Calculated properties

Within PBEsol, the (010) FeCoB surface (Ima2) (5.0 Å thick layer) is found to have a mean distance to the closest neighbouring atom of 1.988 angstrom, a film thickness (nucleus to nucleus) of 4.025 angstrom and a minimum distance between any two atoms of 1.883 angstrom.

the (101̄0) AuCuGe₂ surface (P3̄m1) (10.3 Å thick layer) was studied in PBE, where its mean distance to the closest neighbouring atom equals 2.533 angstrom, its film thickness (nucleus to nucleus) equals 8.688 angstrom and its minimum distance between any two atoms equals 2.463 angstrom.

the (110) Ta surface (Im3̄m) (11.6 Å thick layer) was studied in PBEsol, where its mean distance to the closest neighbouring atom equals 2.779 angstrom, its film thickness (nucleus to nucleus) equals 9.082 angstrom and its minimum distance between any two atoms equals 2.764 angstrom.

The (110) surface of HfTiO4 (I41md) (4.7 Å film) was studied in PBEsol, where its mean distance to the closest neighbouring atom equals 1.854 angstrom, its film thickness (nucleus to nucleus) equals 4.177 angstrom and its minimum distance between any two atoms equals 1.813 angstrom.

A 2D sheet of CdZnCl₂Br₂ (Cm) (number of layers: 1) was studied in r²SCAN+D3(BJ), where its mean distance to the closest neighbouring atom equals 2.556 angstrom, its thickness d from the bottommost to the topmost atom equals 3.120 angstrom, its length of lattice vector a equals 3.770 angstrom and its lattice parameter b equals 6.554 angstrom.

A 2D sheet of TiOBr (Pmmn) (number of layers: 1) was studied in r²SCAN+D3(BJ), where its mean distance to the closest neighbouring atom equals 2.211 angstrom, its thickness d from the bottommost to the topmost atom equals 5.154 angstrom, its length of lattice vector a equals 3.370 angstrom and its lattice parameter b equals 4.043 angstrom.

A 2D sheet of InGaS₂ (R3m) (number of layers: 1) was studied in r²SCAN+D3(BJ), where its mean distance to the closest neighbouring atom equals 2.429 angstrom, its thickness d from the bottommost to the topmost atom equals 4.901 angstrom and its length of lattice vector a equals 3.711 angstrom.

Within PBE, the (110) surface of NaAgO (F-43m) (6.0 Å film) is found to have a mean distance to the closest neighbouring atom of 2.166 angstrom, a film thickness (nucleus to nucleus) of 4.661 angstrom and a minimum distance between any two atoms of 2.059 angstrom.

The (010) surface of AgTlSe (Pnma) (11.5 Å film) was studied in r2SCAN, where its mean distance to the closest neighbouring atom equals 2.770 angstrom, its film thickness (nucleus to nucleus) equals 9.805 angstrom and its minimum distance between any two atoms equals 2.493 angstrom.

A 2D sheet of CuSe (P4/nmm) (number of layers: 1) was studied in PBE+D3(BJ), where its mean distance to the closest neighbouring atom equals 2.437 angstrom, its thickness d from the bottommost to the topmost atom equals 3.265 angstrom and its length of lattice vector a equals 3.618 angstrom.

Within PBEsol, a slab model of the (0001) surface of Ag (≈7 Å thick, Ag → Cu substitution at the outermost Ag sites) is found to have a mean distance to the closest neighbouring atom of 2.657 angstrom, a thickness d from the bottommost to the topmost atom of 4.170 angstrom and a minimum distance d_min from a substitution site to any atom in the rest of the slab of 2.657 angstrom.

Within PBEsol, the (010) Li₂TiO₃ surface (C2/c) (8.6 Å thick layer) is found to have a mean distance to the closest neighbouring atom of 1.896 angstrom, a film thickness (nucleus to nucleus) of 7.644 angstrom and a minimum distance between any two atoms of 1.782 angstrom.

Within PBEsol, the (112̄0) Cd₅STe₄ surface (R3m) (6.8 Å thick layer) is found to have a mean distance to the closest neighbouring atom of 2.688 angstrom, a film thickness (nucleus to nucleus) of 5.048 angstrom and a minimum distance between any two atoms of 2.463 angstrom.

Within PBE+D3(BJ), a 2D sheet of Hf₂ZrSe₃Te₃ (Cm) (N = 2 layers) is found to have a mean distance to the closest neighbouring atom of 2.733 angstrom, a thickness d from the bottommost to the topmost atom of 10.15 angstrom and an average interlayer distance d of 6.448 angstrom.

A 2D sheet of SnSSe (Cm) (N = 2 layers) was studied in PBE+D3(BJ), where its mean distance to the closest neighbouring atom equals 2.624 angstrom, its thickness d from the bottommost to the topmost atom equals 9.183 angstrom and its average interlayer distance d equals 5.940 angstrom.

the (100) Sc₂In₂AlN₅ surface (C2/m) (18.3 Å thick layer) was studied in r2SCAN, where its mean distance to the closest neighbouring atom equals 2.149 angstrom, its film thickness (nucleus to nucleus) equals 17.38 angstrom and its minimum distance between any two atoms equals 1.877 angstrom.

Within PBE, the (112̄0) Nb₃VC₂ surface (P3m1) (6.2 Å thick layer) is found to have a mean distance to the closest neighbouring atom of 2.066 angstrom, a film thickness (nucleus to nucleus) of 4.629 angstrom and a minimum distance between any two atoms of 1.937 angstrom.

A slab model of the (010) surface of TiSi (≈12 Å thick, Ti → Zr substitution at the outermost Ti sites) was studied in PBEsol, where its mean distance to the closest neighbouring atom equals 2.629 angstrom, its thickness d from the bottommost to the topmost atom equals 10.85 angstrom and its minimum distance d_min from a substitution site to any atom in the rest of the slab equals 2.641 angstrom.

the (112̄0) AuInTe₂ surface (P3m1) (4.6 Å thick layer) was studied in PBE, where its mean distance to the closest neighbouring atom equals 2.696 angstrom, its film thickness (nucleus to nucleus) equals 3.378 angstrom and its minimum distance between any two atoms equals 2.626 angstrom.

The (100) surface of PbSn4Se5 (I4/mmm) (8.5 Å film) was studied in PBEsol, where its mean distance to the closest neighbouring atom equals 2.787 angstrom, its film thickness (nucleus to nucleus) equals 6.472 angstrom and its minimum distance between any two atoms equals 2.772 angstrom.

Within r2SCAN, the (10-10) surface of hcp Hf (P63/mmc) (16.4 Å film) is found to have a mean distance to the closest neighbouring atom of 3.104 angstrom, a film thickness (nucleus to nucleus) of 14.55 angstrom and a minimum distance between any two atoms of 3.086 angstrom.

Within PBEsol, the (001) surface of hexagonal La2O3 (P-3m1) (18.1 Å film) is found to have a mean distance to the closest neighbouring atom of 2.416 angstrom, a film thickness (nucleus to nucleus) of 16.26 angstrom and a minimum distance between any two atoms of 2.336 angstrom.

Within PBE, the (100) La₂NiS₄ surface (I4/mmm) (11.7 Å thick layer) is found to have a mean distance to the closest neighbouring atom of 2.542 angstrom, a film thickness (nucleus to nucleus) of 10.00 angstrom and a minimum distance between any two atoms of 2.145 angstrom.

Within PBEsol, the (100) surface of Ga2AlNAs2 (I-4m2) (5.6 Å film) is found to have a mean distance to the closest neighbouring atom of 2.194 angstrom, a film thickness (nucleus to nucleus) of 4.577 angstrom and a minimum distance between any two atoms of 1.928 angstrom.

Within PBE, the (111) face-centered cubic Rh surface (4.4 Å thick layer) is found to have a mean distance to the closest neighbouring atom of 2.649 angstrom, a film thickness (nucleus to nucleus) of 2.139 angstrom and a minimum distance between any two atoms of 2.649 angstrom.

the (010) ZrTiS₄ surface (P2₁/m) (3.7 Å thick layer) was studied in PBEsol, where its mean distance to the closest neighbouring atom equals 2.312 angstrom, its film thickness (nucleus to nucleus) equals 3.353 angstrom and its minimum distance between any two atoms equals 2.197 angstrom.

Within PBEsol, the (110) Ru₃Ni surface (Pmmm) (4.3 Å thick layer) is found to have a mean distance to the closest neighbouring atom of 2.497 angstrom, a film thickness (nucleus to nucleus) of 2.087 angstrom and a minimum distance between any two atoms of 2.474 angstrom.

the (100) InGaP₂ surface (Pmn2₁) (6.0 Å thick layer) was studied in PBEsol, where its mean distance to the closest neighbouring atom equals 2.384 angstrom, its film thickness (nucleus to nucleus) equals 4.589 angstrom and its minimum distance between any two atoms equals 2.313 angstrom.

Within PBEsol, the (101̄0) HfTaC₂ surface (R3̄m) (3.7 Å thick layer) is found to have a mean distance to the closest neighbouring atom of 2.117 angstrom, a film thickness (nucleus to nucleus) of 2.432 angstrom and a minimum distance between any two atoms of 2.051 angstrom.

the (001) Al₂SiO₅ surface (Cmcm) (9.1 Å thick layer) was studied in PBEsol, where its mean distance to the closest neighbouring atom equals 1.735 angstrom, its film thickness (nucleus to nucleus) equals 7.412 angstrom and its minimum distance between any two atoms equals 1.606 angstrom.

Within PBE, the (110) zincblende GaAs surface (4.1 Å thick layer) is found to have a mean distance to the closest neighbouring atom of 2.428 angstrom, a film thickness (nucleus to nucleus) of 2.531 angstrom and a minimum distance between any two atoms of 2.428 angstrom.

Within PBE, the (101) Pb₄SiGe surface (P4/mmm) (16.6 Å thick layer) is found to have a mean distance to the closest neighbouring atom of 3.043 angstrom, a film thickness (nucleus to nucleus) of 14.26 angstrom and a minimum distance between any two atoms of 2.974 angstrom.